Simulation summary

r2SCAN predicts that La2Ag3AuZn4 (P-4m2) has a plasma frequency of 4.04 eV, a rms Fermi velocity of 4.18 ×10⁵ m/s, a resistivity times mean free path of 14.0 ×10⁻¹⁶ Ω m², a lowest plasma frequency of 3.23 eV, a highest plasma frequency of 4.39 eV and a resistivity times mean free path along best axis of 11.4 ×10⁻¹⁶ Ω m².

r2SCAN predicts that Mg5In2Ga2 (Cmce) has a states at the Fermi level of 0.42 per eV per atom.

r2SCAN gives hexagonal Nb5Ge3 a formation energy of -0.48 eV/atom.

r2SCAN gives Ti4Pt3Cu4 (Immm) a nearest neighbours (Ti–Cu) of 2.57 Å and a nearest neighbours (Ti–Pt) of 2.68 Å.

r2SCAN+rVV10 gives RbLaCdSe3 (Cmcm) a distance to the next valence band of 0.00 eV.

r2SCAN predicts that the 121Sb Mössbauer spectrum of Li4CrSbO6 (C2) has an isomer shift against InSb (Sb) of 7.60 mm/s, a quadrupole coupling (Sb) of -1.07 mm/s, a field gradient Vzz (Sb) of 2.44 ×10²¹ V/m² and a field gradient's asymmetry (Sb) of 0.90.

r2SCAN predicts that Ba4MgSb3O12 (Im-3m) has a field gradient's asymmetry (Sb) of 0.00, a quadrupole coupling size (Sb) of 250 MHz and a highest NQR line (Sb) of 74.9 MHz.

r2SCAN+rVV10 gives C6H8N2O3 (P-1) a formation energy of -0.37 eV/atom.

r2SCAN+rVV10 shifted to the HSE06 gap predicts that GaSnON (Pca21) has a calculated onset above band gap of 0.57 eV, an onset of direct absorption at 10 per μm of 3.57 eV, a direct absorption at 589 nm of 0.00 per μm and an efficiency of an ideal solar cell 0.5 μm thick by direct absorption of 2.8 %.

r2SCAN predicts that Sc12RhIn3 (P4/mmm) has a field gradient Vzz (Rh) of 11.3 ×10²¹ V/m² and a field gradient's asymmetry (Rh) of 0.00.

r2SCAN predicts that SrCa2Zn2 (Cmmm) has a states at the Fermi level of 0.78 per eV per atom.

r2SCAN predicts that KNaCmF6 (P-3) has an energy above hull of 13 meV/atom, a cohesive energy of 4.54 eV/atom, a density of 5.53 g/cm³, a net moment of 6 μB per formula unit and a formation energy with spin-orbit coupling of -3.357 eV/atom.

r2SCAN gives 12L-perovskite Ba4CeIr3O12 a net magnetic moment of 0.04 μB/atom.

r2SCAN gives Gd3CuO6 (P-1) an electron density of states mass of 3.1 m_e, an effective density of conduction states at 300 K of 1.4e+20 per cm³, a distance to the next conduction band of its spin of 0.23 eV, a hole mass of 2.2 m_e, a hole density of states mass of 4.2 m_e and an effective density of valence states at 300 K of 2.2e+20 per cm³.

r2SCAN+rVV10 predicts that γ-SeO2 (Pmc21) has a mean Bader basin volume (Se) of 14.0 Å³ and a mean Bader basin volume (O) of 13.8 Å³.

r2SCAN gives Hf4RhGa (I422) a calculated band gap with spin-orbit coupling of 0.00 eV.

r2SCAN+rVV10 gives Ba2Ca3Bi4 (P21/c) a mean Bader charge (Ba) of 1.23 e, a mean Bader charge (Ca) of 1.37 e and a mean Bader charge (Bi) of -1.64 e.

r2SCAN predicts that LiLuPdSi (F-43m) has a mean Bader charge (Li) of 0.84 e, a mean Bader charge (Lu) of 1.51 e, a mean Bader charge (Pd) of -1.36 e and a mean Bader charge (Si) of -0.99 e.

r2SCAN gives La2AuGa2 (C2/m) a reflectance (450 nm) of 51 %, a reflectance (550 nm) of 52 %, a reflectance (633 nm) of 53 % and a reflectance (650 nm) of 53 %.

HSE06 predicts that C10H6Cu3N16O4 (P21/c) has a calculated least direct gap of 2.92 eV.

r2SCAN+rVV10 gives AuGeTe4 (C2/m) a plasma frequency of 6.61 eV, a rms Fermi velocity of 9.49 ×10⁵ m/s, a resistivity times mean free path of 11.2 ×10⁻¹⁶ Ω m², a lowest plasma frequency of 4.74 eV, a highest plasma frequency of 7.58 eV and a resistivity times mean free path along best axis of 8.94 ×10⁻¹⁶ Ω m².

r2SCAN+U shifted to the HSE06 gap predicts that Fe6OF11 (Amm2) has a refractive index at long wavelengths of 1.66, an electronic permittivity of 2.75, a refractive index at 589 nm of 1.72, a birefringence at long wavelengths of 0.110, a birefringence at 589 nm of 0.220 and an onset of direct absorption at 1 per μm of 2.44 eV.

HSE06 predicts that K2H4TeO6 (C2/c) has a calculated least direct gap of 4.87 eV, a calculated band gap with spin-orbit coupling of 4.88 eV and a calculated least direct gap with spin-orbit coupling of 4.88 eV.

r2SCAN predicts that La2C2F (C2/c) has a states at the Fermi level per eV per atom of its element (La 5d) of 0.28, a states at the Fermi level per eV per atom of its element (La 4f) of 0.072, a states at the Fermi level per eV per atom of its element (C 2p) of 0.18 and a states at the Fermi level per eV per atom of its element (F 2p) of 0.014.